## Br2I2Li2Mg (space group #65)
r²SCAN+rVV10 results
electron effective mass for density of states calculations: 0.44 m_e
N_c at 300 K: 7.4e+18 cm^-3
E_CB2 − E_CB1: 1.07 eV
hole effective mass: 0.91 m_e
effective hole mass for density of states calculations: 5.2 m_e
effective valence band density of states (300 K): 2.9e+20 cm^-3

## Br4Tc (space group #61)
r²SCAN+rVV10 results
electron effective mass for density of states calculations: 8.5 m_e
N_c at 300 K: 6.3e+20 cm^-3
energy offset of the next same-spin conduction band: 0.00 eV
hole effective mass: 20 m_e
effective hole mass for density of states calculations: 12 m_e
effective valence band density of states (300 K): 1.1e+21 cm^-3

## Ba3Ga3N5 (space group P-1)
DFT-r2SCAN results
electron effective mass for density of states calculations: 0.25 m_e
N_c at 300 K: 3.2e+18 cm^-3
E_CB2 − E_CB1: 0.95 eV
hole effective mass: 1.8 m_e
effective hole mass for density of states calculations: 2.5 m_e
effective valence band density of states (300 K): 1e+20 cm^-3

## BeBr4LiRb (space group #11)
r²SCAN+rVV10 results
electron effective mass for density of states calculations: 0.35 m_e
N_c at 300 K: 5.1e+18 cm^-3
E_CB2 − E_CB1: 0.97 eV
hole effective mass: 1.4 m_e
effective hole mass for density of states calculations: 4.0 m_e
effective valence band density of states (300 K): 2e+20 cm^-3

## CeCsS2 (space group #194)
r²SCAN+rVV10 results
electron effective mass for density of states calculations: 1.0 m_e
N_c at 300 K: 2.6e+19 cm^-3
energy offset of the next same-spin conduction band: 0.14 eV
spin splitting between the conduction band edges: 0.14 eV
hole effective mass: 37 m_e
effective hole mass for density of states calculations: 20 m_e

## VO(H2PO2)2·H2O (space group #15)
r²SCAN+U+rVV10 results
electron effective mass for density of states calculations: 9.7 m_e
N_c at 300 K: 7.5e+20 cm^-3
energy offset of the next same-spin conduction band: 0.00 eV
spin splitting between the conduction band edges: 0.75 eV
hole effective mass: 19 m_e
effective hole mass for density of states calculations: 11 m_e

## Cl5CsHf (space group #71)
r²SCAN+rVV10 results
electron effective mass for density of states calculations: 2.9 m_e
N_c at 300 K: 1.2e+20 cm^-3
E_CB2 − E_CB1: 0.01 eV
hole effective mass: 3.6 m_e
effective hole mass for density of states calculations: 6.1 m_e
effective valence band density of states (300 K): 3.7e+20 cm^-3

## Br8RaTl2 (space group #12)
r²SCAN+rVV10 results
electron effective mass for density of states calculations: 0.45 m_e
N_c at 300 K: 7.5e+18 cm^-3
E_CB2 − E_CB1: 0.28 eV
hole effective mass: 1.5 m_e
effective hole mass for density of states calculations: 3.5 m_e
effective valence band density of states (300 K): 1.6e+20 cm^-3

## BCsNa2O3 (space group #59)
DFT-r2SCAN results
electron effective mass for density of states calculations: 0.44 m_e
N_c at 300 K: 7.3e+18 cm^-3
E_CB2 − E_CB1: 1.32 eV
hole effective mass: 3.5 m_e
effective hole mass for density of states calculations: 5.7 m_e
effective valence band density of states (300 K): 3.4e+20 cm^-3

## Cr3Na3Se8Si (space group #166)
DFT-r2SCAN results
electron effective mass for density of states calculations: 0.58 m_e
N_c at 300 K: 1.1e+19 cm^-3
energy offset of the next same-spin conduction band: 0.49 eV
hole effective mass: 0.86 m_e
effective hole mass for density of states calculations: 1.7 m_e
effective valence band density of states (300 K): 5.6e+19 cm^-3

## Rb2Nb2P2S11 (space group P21/m)
r²SCAN+rVV10 results
electron effective mass for density of states calculations: 3.8 m_e
N_c at 300 K: 1.9e+20 cm^-3
E_CB2 − E_CB1: 0.00 eV
hole effective mass: 5.1 m_e
effective hole mass for density of states calculations: 6.5 m_e
effective valence band density of states (300 K): 4.1e+20 cm^-3

## Nd2Rb2Se6Zr (space group #12)
r²SCAN+rVV10 results
electron effective mass for density of states calculations: 0.93 m_e
N_c at 300 K: 2.3e+19 cm^-3
E_CB2 − E_CB1: 0.24 eV
hole effective mass: 0.74 m_e
effective hole mass for density of states calculations: 1.4 m_e
effective valence band density of states (300 K): 4.3e+19 cm^-3

## AsH2O4Tl (space group #43)
DFT-r2SCAN results
electron effective mass for density of states calculations: 4.5 m_e
N_c at 300 K: 2.4e+20 cm^-3
E_CB2 − E_CB1: 0.42 eV
hole effective mass: 4.1 m_e
effective hole mass for density of states calculations: 7.4 m_e
effective valence band density of states (300 K): 5e+20 cm^-3

## Bi2Hf2IrRh (space group #6)
DFT-r2SCAN results
electron effective mass for density of states calculations: 0.051 m_e
N_c at 300 K: 2.9e+17 cm^-3
E_CB2 − E_CB1: 0.89 eV
hole effective mass: 0.46 m_e
effective hole mass for density of states calculations: 1.4 m_e
effective valence band density of states (300 K): 4.2e+19 cm^-3

## Na2O6Pt2Zn (space group #12)
DFT-r2SCAN results
electron effective mass for density of states calculations: 2.9 m_e
N_c at 300 K: 1.2e+20 cm^-3
E_CB2 − E_CB1: 0.47 eV
hole effective mass: 4.7 m_e
effective hole mass for density of states calculations: 6.6 m_e
effective valence band density of states (300 K): 4.3e+20 cm^-3

## C10H10Cl3MnN2O (space group P-1)
r²SCAN+rVV10 results
electron effective mass for density of states calculations: 6.6 m_e
N_c at 300 K: 4.2e+20 cm^-3
energy offset of the next same-spin conduction band: 0.00 eV
effective hole mass for density of states calculations: 14 m_e
effective valence band density of states (300 K): 1.3e+21 cm^-3
E(VB) − E(VB−1) in the spin channel of the valence-band maximum: 0.00 eV

## LaNaSe4 (space group #125)
r²SCAN+rVV10 results
electron effective mass for density of states calculations: 3.5 m_e
N_c at 300 K: 1.7e+20 cm^-3
E_CB2 − E_CB1: 0.15 eV
hole effective mass: 0.54 m_e
effective hole mass for density of states calculations: 0.95 m_e
effective valence band density of states (300 K): 2.3e+19 cm^-3

## LaO11Sr2Ta3 (space group #71)
DFT-r2SCAN results
electron effective mass for density of states calculations: 2.0 m_e
N_c at 300 K: 7.2e+19 cm^-3
E_CB2 − E_CB1: 0.00 eV
hole effective mass: 2.3 m_e
effective hole mass for density of states calculations: 3.3 m_e
effective valence band density of states (300 K): 1.5e+20 cm^-3

## Cs5F2NbO4 (space group #38)
r²SCAN+rVV10 results
electron effective mass for density of states calculations: 0.58 m_e
N_c at 300 K: 1.1e+19 cm^-3
E_CB2 − E_CB1: 0.88 eV
hole effective mass: 4.6 m_e
effective hole mass for density of states calculations: 10 m_e
effective valence band density of states (300 K): 8.4e+20 cm^-3

## Ag2AuCl6Pb (space group #2)
r²SCAN+rVV10 results
electron effective mass for density of states calculations: 9.1 m_e
N_c at 300 K: 6.9e+20 cm^-3
energy offset of the next same-spin conduction band: 2.22 eV
hole effective mass: 6.1 m_e
effective hole mass for density of states calculations: 9.9 m_e
effective valence band density of states (300 K): 7.8e+20 cm^-3

## C5H11CoNO7S (space group #4)
r²SCAN+rVV10 results
electron effective mass for density of states calculations: 18 m_e
N_c at 300 K: 1.9e+21 cm^-3
energy offset of the next same-spin conduction band: 0.00 eV
spin splitting between the conduction band edges: 1.29 eV
effective hole mass for density of states calculations: 22 m_e
effective valence band density of states (300 K): 2.6e+21 cm^-3

## Tl2CmP2S7 (space group #12)
r²SCAN+rVV10 results
electron effective mass for density of states calculations: 1.8 m_e
N_c at 300 K: 5.9e+19 cm^-3
energy offset of the next same-spin conduction band: 0.06 eV
hole effective mass: 1.2 m_e
effective hole mass for density of states calculations: 2.7 m_e
effective valence band density of states (300 K): 1.1e+20 cm^-3

## Rb2PtBrCl3 (space group Amm2)
r²SCAN+rVV10 results
electron effective mass for density of states calculations: 1.3 m_e
N_c at 300 K: 3.9e+19 cm^-3
E_CB2 − E_CB1: 3.27 eV
hole effective mass: 8.0 m_e
effective hole mass for density of states calculations: 9.0 m_e
effective valence band density of states (300 K): 6.8e+20 cm^-3

## Ag2CeO6Te (space group #148)
DFT-r2SCAN results
electron effective mass for density of states calculations: 28 m_e
N_c at 300 K: 3.7e+21 cm^-3
E_CB2 − E_CB1: 0.07 eV
hole effective mass: 3.5 m_e
effective hole mass for density of states calculations: 9.5 m_e
effective valence band density of states (300 K): 7.3e+20 cm^-3